Computed values

With PBEsol + harmonic transition-state theory on rescaled r2SCAN geometries and vibrations, we obtain for diffusion of interstitial oxygen in zirconium (space group P63/mmc, no. 194) (highest-D direction, near-isotropic, exposed to H2O and H2 each at 1 bar, Henrian behavior and no compound precipitation assumed) (remark: the same calculation in r2SCAN missed its lab check on diffusivities; beyond the dilute limit, so only a formal value) a log10 permeability in atoms/(m·s) at 100 °C of 38.4, a log10 permeability in atoms/(m·s) at 400 °C of 30.4 and a log10 permeability in atoms/(m·s) at 800 °C of 26.9.
Calculations on diffusion of interstitial sulfur in ruthenium monosilicide (space group Pm-3m, no. 221) (p(H2S) = p(H2) = 1 bar, assuming a dilute solution and no compound formation) with r2SCAN+rVV10 + harmonic transition-state theory on rescaled r2SCAN geometries and vibrations (remark: not checked against measurements; the small cell strains the interstitial, raising its energy; the small cell strains the saddle, raising its energy) yield a log10 permeability in atoms/(m·s) at 100 °C of -86.9, a log10 permeability in atoms/(m·s) at 400 °C of -39.3 and a log10 permeability in atoms/(m·s) at 800 °C of -17.2.
With r2SCAN + harmonic transition-state theory, we obtain for N migration by the interstitial mechanism in Ru2Al3 (space group I4/mmm) (in the fastest direction, within the (001) plane, under 1 bar of N2, as if the solution stayed dilute and no compound formed) (remark: not checked against measurements; reaching this path from the most stable site may cost more) a log10 permeability in atoms/(m·s) at 100 °C of -6.2, a log10 permeability in atoms/(m·s) at 400 °C of 4.4 and a log10 permeability in atoms/(m·s) at 800 °C of 9.4.
Calculations on diffusion of interstitial chlorine in tantalum monocarbide (space group Fm-3m, no. 225) (at rest Cl takes a site of C and pushes that atom out, under 1 bar each of HCl and H2, as if the solution stayed dilute and no compound formed) with RPBE + harmonic transition-state theory on rescaled r2SCAN geometries and vibrations (remark: not checked against measurements; the small cell strains the interstitial, raising its energy; the small cell strains the saddle, raising its energy; a lower path may have been missed) yield a log10 permeability in atoms/(m·s) at 100 °C of -154.4, a log10 permeability in atoms/(m·s) at 400 °C of -78.0 and a log10 permeability in atoms/(m·s) at 800 °C of -42.5.
With PBEsol + harmonic transition-state theory on rescaled r2SCAN geometries and vibrations, we obtain for I migration by the interstitial mechanism in CuAl2 (space group I4/mcm) (on the way I takes a site of Al and pushes that atom out, in the fastest direction, along [001], under 1 bar of I2, as if the solution stayed dilute and no compound formed) (remark: not checked against measurements; the small cell strains the interstitial, raising its energy; the small cell strains the saddle, raising its energy; the whole cell distorts at a saddle, so it may depend much on the cell's size; one saddle of the network is mostly a move of host atoms, with an assumed prefactor) a log10 permeability in atoms/(m·s) at 100 °C of -45.5, a log10 permeability in atoms/(m·s) at 400 °C of -17.3 and a log10 permeability in atoms/(m·s) at 800 °C of -4.2.
With PBEsol + harmonic transition-state theory on rescaled r2SCAN geometries and vibrations, we obtain for F migration by the interstitial mechanism in Mo3Si (space group Pm-3n) (under 1 bar each of HF and H2, as if the solution stayed dilute and no compound formed) (remark: not checked against measurements) a log10 permeability in atoms/(m·s) at 100 °C of -51.6, a log10 permeability in atoms/(m·s) at 400 °C of -20.7 and a log10 permeability in atoms/(m·s) at 800 °C of -6.4.
With r2SCAN+rVV10 + harmonic transition-state theory on rescaled r2SCAN geometries and vibrations, we obtain for diffusion of interstitial hydrogen in nickel monosilicide (space group Pnma, no. 62) (fastest diffusion direction [010], 1 bar H2, dilute limit assumed, tunneling and compound formation neglected) (remark: not checked against measurements) a log10 permeability in atoms/(m·s) at 100 °C of 1.5, a log10 permeability in atoms/(m·s) at 400 °C of 9.4 and a log10 permeability in atoms/(m·s) at 800 °C of 13.1.
Calculations on diffusion of interstitial oxygen in platinum (space group Fm-3m, no. 225) (p(H2O) = p(H2) = 1 bar, assuming a dilute solution and no compound formation) with r2SCAN+rVV10 + harmonic transition-state theory on rescaled r2SCAN geometries and vibrations (remark: the same calculation in r2SCAN missed its lab check on diffusivities; run without spin, though r2SCAN would give the crystal moments) yield a log10 permeability in atoms/(m·s) at 100 °C of -52.1, a log10 permeability in atoms/(m·s) at 400 °C of -19.6 and a log10 permeability in atoms/(m·s) at 800 °C of -4.3.